Calculations on trigonal CV₂ [P3̄m1] ([0001], [11̄00] shear strain component = +3.6%) with LDA yield a lowest optical phonon frequency at Γ (imaginary shown as negative) of 218.2 1/cm. With r2SCAN, we obtain for ScPtAs [F-43m] (on the lattice of ScPtSb) an average nearest-neighbor distance of 2.753 angstrom and a mean distance between the arsenic site and the 4 closest atoms of 2.753 angstrom. Calculations on BaCa3Pd [Pm-3m] with r2SCAN yield a λep of 0.293 and an electron mean free path at 300 K of 6.526 nm. With r2SCAN, we obtain for SnSi4Ge2C [Pm] (+2% biaxial strain in the (001) plane, other dimensions held) (remark: without LO-TO splitting) a maximum zone-center phonon frequency (no LO-TO splitting) of 726 1/cm.